At the r2SCAN+rVV10 level, MgSnN2 in R-3m shows an atomic volume of 11.1 A^3/atom.
According to HSE06, Ag2CuAsS4 in I-4 has an atomic volume of 21.3 A^3/atom.
At the r2SCAN+U level, Cu2Ta3NbO11 in Cc shows an atomic volume of 12.3 A^3/atom.
According to PBEsol, Ga2Al2Hf3Sn2O16 in C2/m has an atomic volume of 11.8 A^3/atom.
At the optB88-vdW level, BiInTe in Pnma shows an atomic volume of 35.6 A^3/atom.
At the r²SCAN level, LiScO2 in I41/amd shows an atomic volume of 10.1 A^3/atom.
At the r²SCAN level, La6Cu7ScO14 in R-3 shows an atomic volume of 17.2 A^3/atom.
At the r²SCAN level, Ba4RuSi in P4/nmm shows an atomic volume of 48.4 A^3/atom.